Simulation summary

* gaseous Pb(OH)4, name: tetrahydroxolead: binary-encounter-Bethe (BEB) theory on Hartree-Fock orbitals with an ωB97M-V threshold (remark: this method missed its lab check; too low, as an outer core shell is left out) maximum total electron-impact ionization cross section 9.85 Å²
* gaseous NBr2, name: nitrogen dibromide: binary-encounter-Bethe (BEB) theory on G0W0 levels//ωB97X-D3(BJ) (remark: this method missed its lab check) maximum total electron-impact ionization cross section 10.1 Å²
* gaseous SiFCl3, name: trichlorofluorosilane: binary-encounter-Bethe (BEB) theory on G0W0 levels//ωB97X-D3(BJ) (remark: this method missed its lab check) maximum total electron-impact ionization cross section 12.8 Å²
* gaseous As(CF3)3, name: tris(trifluoromethyl)arsine: binary-encounter-Bethe (BEB) theory on G0W0 levels//ωB97X-D3(BJ) (remark: this method missed its lab check) maximum total electron-impact ionization cross section 17.6 Å²
* gaseous SnH2I2, name: dihydridodiiodotin: binary-encounter-Bethe (BEB) theory on G0W0 levels//ωB97X-D3(BJ) (remark: this method missed its lab check) maximum total electron-impact ionization cross section 16.1 Å²
* gaseous SiMeCl, name: chloro(methyl)silicon: binary-encounter-Bethe (BEB) theory on Hartree-Fock orbitals with an ωB97M-V threshold (remark: this method missed its lab check) maximum total electron-impact ionization cross section 9.62 Å²
* gaseous TeF3, name: tellurium trifluoride: binary-encounter-Bethe (BEB) theory on G0W0 levels//ωB97X-D3(BJ) (remark: this method missed its lab check) maximum total electron-impact ionization cross section 7.61 Å²
* gaseous AlMe2(PH3), name: dimethyl(phosphine)aluminium: binary-encounter-Bethe (BEB) theory on Hartree-Fock orbitals with an ωB97M-V threshold (remark: this method missed its lab check) maximum total electron-impact ionization cross section 14.9 Å²
* gaseous Ta(NEtMe), name: (ethylmethylamido)tantalum: binary-encounter-Bethe (BEB) theory on G0W0 levels//ωB97X-D3(BJ) (remark: not checked against measurements) maximum total electron-impact ionization cross section 19.2 Å², electron energy at the peak of the ionisation cross section 62 eV
* gaseous GaMe3(AsH3), name: (arsine)trimethylgallium: binary-encounter-Bethe (BEB) theory on Hartree-Fock orbitals with an ωB97M-V threshold (remark: this method missed its lab check) maximum total electron-impact ionization cross section 17.6 Å²
* gaseous SiF3(hfac), name: trifluoro(hexafluoroacetylacetonato)silane: binary-encounter-Bethe (BEB) theory on Hartree-Fock orbitals with an ωB97M-V threshold (remark: this method missed its lab check) maximum total electron-impact ionization cross section 18.8 Å²
* gaseous Fe(CO)4(NCMe), name: (acetonitrile)tetracarbonyliron: binary-encounter-Bethe (BEB) theory on G0W0 levels//ωB97X-D3(BJ) (remark: not checked against measurements) maximum total electron-impact ionization cross section 23.2 Å², electron energy at the peak of the ionisation cross section 92 eV
* gaseous AsFCl, name: chlorofluoroarsenic: binary-encounter-Bethe (BEB) theory on G0W0 levels//ωB97X-D3(BJ) (remark: this method missed its lab check) maximum total electron-impact ionization cross section 7.98 Å²
* gaseous BMe(OH), name: hydroxo(methyl)boron: binary-encounter-Bethe (BEB) theory on G0W0 levels//ωB97X-D3(BJ) (remark: this method missed its lab check) maximum total electron-impact ionization cross section 7.16 Å²
* gaseous AsO2F, name: fluorodioxoarsenic: binary-encounter-Bethe (BEB) theory on G0W0 levels//ωB97X-D3(BJ) (remark: this method missed its lab check) maximum total electron-impact ionization cross section 6.94 Å²
* gaseous Si(O)MeF, name: fluoro(methyl)oxosilicon: binary-encounter-Bethe (BEB) theory on Hartree-Fock orbitals with an ωB97M-V threshold (remark: this method missed its lab check) maximum total electron-impact ionization cross section 7.76 Å²
* gaseous CuCl(C2H4), name: chloro(ethylene)copper: binary-encounter-Bethe (BEB) theory on G0W0 levels//ωB97X-D3(BJ) (remark: not checked against measurements) maximum total electron-impact ionization cross section 11.8 Å², electron energy at the peak of the ionisation cross section 92 eV
* gaseous W(OMe), name: methoxotungsten: binary-encounter-Bethe (BEB) theory on G0W0 levels//ωB97X-D3(BJ) (remark: not checked against measurements; a ground state's spin is unsure) maximum total electron-impact ionization cross section 12.1 Å², electron energy at the peak of the ionisation cross section 64 eV
* gaseous GaH3(PH3), name: trihydrido(phosphine)gallium: binary-encounter-Bethe (BEB) theory on Hartree-Fock orbitals with an ωB97M-V threshold (remark: this method missed its lab check) maximum total electron-impact ionization cross section 9.11 Å²
* gaseous TeCl(NEt2), name: chloro(diethylamido)tellurium: binary-encounter-Bethe (BEB) theory on Hartree-Fock orbitals with an ωB97M-V threshold (remark: this method missed its lab check) maximum total electron-impact ionization cross section 20.5 Å²
* gaseous AlCl(NCO), name: chloro(isocyanato)aluminium: binary-encounter-Bethe (BEB) theory on G0W0 levels//ωB97X-D3(BJ) (remark: this method missed its lab check) maximum total electron-impact ionization cross section 10.8 Å²
* gaseous MoOS, name: oxosulfidomolybdenum: binary-encounter-Bethe (BEB) theory on G0W0 levels//ωB97X-D3(BJ) (remark: not checked against measurements) maximum total electron-impact ionization cross section 11.3 Å², electron energy at the peak of the ionisation cross section 68 eV
* gaseous SnBr3, name: tin tribromide: binary-encounter-Bethe (BEB) theory on G0W0 levels//ωB97X-D3(BJ) (remark: this method missed its lab check) maximum total electron-impact ionization cross section 16.9 Å²
* gaseous OsOF4, name: tetrafluorooxoosmium: binary-encounter-Bethe (BEB) theory on G0W0 levels//ωB97X-D3(BJ) (remark: not checked against measurements) maximum total electron-impact ionization cross section 10.6 Å², electron energy at the peak of the ionisation cross section 112 eV
* gaseous GeCl3(Me-amd), name: trichloro(N,N'-dimethylacetamidinato)germane: binary-encounter-Bethe (BEB) theory on Hartree-Fock orbitals with an ωB97M-V threshold (remark: this method missed its lab check) maximum total electron-impact ionization cross section 25.2 Å²
* gaseous Cr(OH)2, name: dihydroxochromium: binary-encounter-Bethe (BEB) theory on G0W0 levels//ωB97X-D3(BJ) (remark: not checked against measurements) maximum total electron-impact ionization cross section 8.42 Å², electron energy at the peak of the ionisation cross section 93 eV
* gaseous Mo(OMe)3, name: trimethoxomolybdenum: binary-encounter-Bethe (BEB) theory on G0W0 levels//ωB97X-D3(BJ) (remark: not checked against measurements) maximum total electron-impact ionization cross section 20.7 Å², electron energy at the peak of the ionisation cross section 80 eV
* gaseous BBr3(NCMe), name: (acetonitrile)tribromoboron: binary-encounter-Bethe (BEB) theory on G0W0 levels//ωB97X-D3(BJ) (remark: this method missed its lab check) maximum total electron-impact ionization cross section 22.2 Å²
* gaseous Ni(CO)3(PH3), name: tricarbonyl(phosphine)nickel: binary-encounter-Bethe (BEB) theory on G0W0 levels//ωB97X-D3(BJ) (remark: not checked against measurements) maximum total electron-impact ionization cross section 17.6 Å², electron energy at the peak of the ionisation cross section 94 eV
* gaseous SiFBr3, name: tribromofluorosilane: binary-encounter-Bethe (BEB) theory on G0W0 levels//ωB97X-D3(BJ) (remark: this method missed its lab check) maximum total electron-impact ionization cross section 15.4 Å²
* gaseous ZrCl(NH2)2, name: diamidochlorozirconium: binary-encounter-Bethe (BEB) theory on G0W0 levels//ωB97X-D3(BJ) (remark: not checked against measurements) maximum total electron-impact ionization cross section 14.7 Å², electron energy at the peak of the ionisation cross section 69 eV
* gaseous PbMe, name: methyllead: binary-encounter-Bethe (BEB) theory on G0W0 levels//ωB97X-D3(BJ) (remark: this method missed its lab check; too low, as an outer core shell is left out) maximum total electron-impact ionization cross section 8.84 Å²